[r²SCAN+rVV10] HfO2(001) (P4_2/nmc) deposited on MoN(10-10) (P6_3mc) (remark: this method missed its lab check): zero-frequency relative permittivity of the film's bulk crystal in the out-of-plane direction = 16.9, bulk-crystal electronic permittivity of the film material in the film's out-of-plane direction = 4.48
[r²SCAN+rVV10] ZrO2(110) (Fm-3m) (distorted by relaxation) deposited on RuO2(100) (P4_2/mnm) (remark: this method missed its lab check): zero-frequency relative permittivity of the film's bulk crystal in the out-of-plane direction = 37.8, bulk-crystal electronic permittivity of the film material in the film's out-of-plane direction = 5.33
[r²SCAN+rVV10] SrZrO3(010) (Pnma) deposited on Fe(100) (Im-3m) (remark: this method missed its lab check): zero-frequency relative permittivity of the film's bulk crystal in the out-of-plane direction = 36.0, bulk-crystal electronic permittivity of the film material in the film's out-of-plane direction = 4.25
[r²SCAN+rVV10] Pca21 HfO2(110) on Pm-3m NiAl(110) (remark: this method missed its lab check): zero-frequency relative permittivity of the film's bulk crystal in the out-of-plane direction = 20.6, bulk-crystal electronic permittivity of the film material in the film's out-of-plane direction = 4.78
[r²SCAN+rVV10] HfSiO4(101) (I4_1/amd) deposited on Ta(110) (Im-3m) (remark: this method missed its lab check): zero-frequency relative permittivity of the film's bulk crystal in the out-of-plane direction = 11.4, bulk-crystal electronic permittivity of the film material in the film's out-of-plane direction = 3.77
[r²SCAN+rVV10] Si2CN4(100) (Aea2) deposited on FeCo(110) (Pm-3m) (remark: this method missed its lab check): zero-frequency relative permittivity of the film's bulk crystal in the out-of-plane direction = 5.17, bulk-crystal electronic permittivity of the film material in the film's out-of-plane direction = 2.85
[r²SCAN+rVV10] HfO2(001) (P4_2/nmc) deposited on Cu(100) (Fm-3m) (remark: this method missed its lab check): zero-frequency relative permittivity of the film's bulk crystal in the out-of-plane direction = 16.9, bulk-crystal electronic permittivity of the film material in the film's out-of-plane direction = 4.48
[r²SCAN+rVV10] MgO(100) (Fm-3m) deposited on Rh(100) (Fm-3m) (remark: this method missed its lab check): zero-frequency relative permittivity of the film's bulk crystal in the out-of-plane direction = 9.38, bulk-crystal electronic permittivity of the film material in the film's out-of-plane direction = 3.01
[r²SCAN+rVV10] Fm-3m CaF2(110) on Fm-3m Ir(110) (remark: this method missed its lab check): zero-frequency relative permittivity of the film's bulk crystal in the out-of-plane direction = 7.05, bulk-crystal electronic permittivity of the film material in the film's out-of-plane direction = 2.20
[r²SCAN+rVV10] AlN(10-10) (P6_3mc) deposited on RuAl(100) (Pm-3m) (remark: this method missed its lab check): zero-frequency relative permittivity of the film's bulk crystal in the out-of-plane direction = 7.74, bulk-crystal electronic permittivity of the film material in the film's out-of-plane direction = 4.19
[r²SCAN+rVV10] Ca(OH)2(0001) (P-3m1) deposited on Ir(111) (Fm-3m) (remark: this method missed its lab check): zero-frequency relative permittivity of the film's bulk crystal in the out-of-plane direction = 4.34, bulk-crystal electronic permittivity of the film material in the film's out-of-plane direction = 2.49
[r²SCAN+rVV10] SiO2(001) (I-42d) deposited on MoO2(001) (P4_2/mnm) (remark: this method missed its lab check): zero-frequency relative permittivity of the film's bulk crystal in the out-of-plane direction = 4.02, bulk-crystal electronic permittivity of the film material in the film's out-of-plane direction = 2.21
[r²SCAN+rVV10] YOF(01-12) (R-3m) deposited on WSi2(110) (I4/mmm) (remark: this method missed its lab check): zero-frequency relative permittivity of the film's bulk crystal in the out-of-plane direction = 12.1, bulk-crystal electronic permittivity of the film material in the film's out-of-plane direction = 3.31
[r²SCAN+rVV10] R-3c Ga2O3(0001) on Fm-3m Cu(111) (remark: this method missed its lab check): zero-frequency relative permittivity of the film's bulk crystal in the out-of-plane direction = 17.9, bulk-crystal electronic permittivity of the film material in the film's out-of-plane direction = 3.95
[r²SCAN+rVV10] Lu2O3(110) (Ia-3) deposited on Nb(110) (Im-3m) (remark: this method missed its lab check): zero-frequency relative permittivity of the film's bulk crystal in the out-of-plane direction = 11.8, bulk-crystal electronic permittivity of the film material in the film's out-of-plane direction = 3.94
[r²SCAN+rVV10] AlF3(11-20) (R-3c) deposited on Ag(110) (Fm-3m) (remark: this method missed its lab check): zero-frequency relative permittivity of the film's bulk crystal in the out-of-plane direction = 4.74, bulk-crystal electronic permittivity of the film material in the film's out-of-plane direction = 1.98
[r²SCAN+rVV10] TeO2(110) (P4_12_12) deposited on NiSi2(111) (Fm-3m) (remark: this method missed its lab check): zero-frequency relative permittivity of the film's bulk crystal in the out-of-plane direction = 21.1, bulk-crystal electronic permittivity of the film material in the film's out-of-plane direction = 5.02
[r²SCAN+rVV10] ZrO2(001) (P4_2/nmc) deposited on Nb(100) (Im-3m) (remark: this method missed its lab check): zero-frequency relative permittivity of the film's bulk crystal in the out-of-plane direction = 18.1, bulk-crystal electronic permittivity of the film material in the film's out-of-plane direction = 4.73
[r²SCAN+rVV10] LaAlO3(110) (Pm-3m) deposited on TiAl(110) (P4/mmm) (remark: this method missed its lab check): zero-frequency relative permittivity of the film's bulk crystal in the out-of-plane direction = 29.5, bulk-crystal electronic permittivity of the film material in the film's out-of-plane direction = 4.48
[r²SCAN+rVV10] P4/nmm LaOBr(001) on Pm-3m RuAl(100) (remark: this method missed its lab check): zero-frequency relative permittivity of the film's bulk crystal in the out-of-plane direction = 11.1, bulk-crystal electronic permittivity of the film material in the film's out-of-plane direction = 4.27
[r²SCAN+rVV10] I-42m Zr3GeO8(001) on Fm-3m TiC(100) (remark: this method missed its lab check): zero-frequency relative permittivity of the film's bulk crystal in the out-of-plane direction = 15.7, bulk-crystal electronic permittivity of the film material in the film's out-of-plane direction = 4.56
[r²SCAN+rVV10] BiOCl(001) (P4/nmm) deposited on MoO2(100) (P4_2/mnm) (remark: this method missed its lab check): zero-frequency relative permittivity of the film's bulk crystal in the out-of-plane direction = 11.8, bulk-crystal electronic permittivity of the film material in the film's out-of-plane direction = 4.77
[r²SCAN+rVV10] SrF2(110) (Fm-3m) deposited on FeCo(110) (Pm-3m) (remark: this method missed its lab check): zero-frequency relative permittivity of the film's bulk crystal in the out-of-plane direction = 6.49, bulk-crystal electronic permittivity of the film material in the film's out-of-plane direction = 2.18
[r²SCAN+rVV10] La2O3(0001) (P-3m1) deposited on WSi2(110) (I4/mmm) (remark: this method missed its lab check): zero-frequency relative permittivity of the film's bulk crystal in the out-of-plane direction = 24.9, bulk-crystal electronic permittivity of the film material in the film's out-of-plane direction = 4.42
[r²SCAN+rVV10] SiO2(100) (I-42d) deposited on Fe(110) (Im-3m) (remark: this method missed its lab check): zero-frequency relative permittivity of the film's bulk crystal in the out-of-plane direction = 3.75, bulk-crystal electronic permittivity of the film material in the film's out-of-plane direction = 2.20
[r²SCAN+rVV10] SrF2(110) (Fm-3m) deposited on WSe2 monolayer (remark: this method missed its lab check): zero-frequency relative permittivity of the film's bulk crystal in the out-of-plane direction = 6.49, bulk-crystal electronic permittivity of the film material in the film's out-of-plane direction = 2.18
[r²SCAN+rVV10] SrHfO3(101) (Pnma) deposited on Ru(10-10) (P6_3/mmc) (remark: this method missed its lab check): zero-frequency relative permittivity of the film's bulk crystal in the out-of-plane direction = 27.9, bulk-crystal electronic permittivity of the film material in the film's out-of-plane direction = 4.11
[r²SCAN+rVV10] Al2O3(01-12) (R-3c) deposited on TaN(100) (Fm-3m) (remark: this method missed its lab check): zero-frequency relative permittivity of the film's bulk crystal in the out-of-plane direction = 9.78, bulk-crystal electronic permittivity of the film material in the film's out-of-plane direction = 3.11
[r²SCAN+rVV10] P63mc BeO(11-20) on Im-3m Mo(100) (remark: this method missed its lab check): zero-frequency relative permittivity of the film's bulk crystal in the out-of-plane direction = 6.71, bulk-crystal electronic permittivity of the film material in the film's out-of-plane direction = 2.95
[r²SCAN+rVV10] SrF2(111) (Fm-3m) deposited on Ni(111) (Fm-3m) (remark: this method missed its lab check): zero-frequency relative permittivity of the film's bulk crystal in the out-of-plane direction = 6.49, bulk-crystal electronic permittivity of the film material in the film's out-of-plane direction = 2.18
[r²SCAN+rVV10] ZrO2(110) (Pca2_1) deposited on Pt(111) (Fm-3m) (remark: this method missed its lab check): zero-frequency relative permittivity of the film's bulk crystal in the out-of-plane direction = 24.4, bulk-crystal electronic permittivity of the film material in the film's out-of-plane direction = 5.11
[r²SCAN+rVV10] Al2O3(100) (C2/m) deposited on RuAl(110) (Pm-3m) (remark: this method missed its lab check): zero-frequency relative permittivity of the film's bulk crystal in the out-of-plane direction = 8.03, bulk-crystal electronic permittivity of the film material in the film's out-of-plane direction = 3.01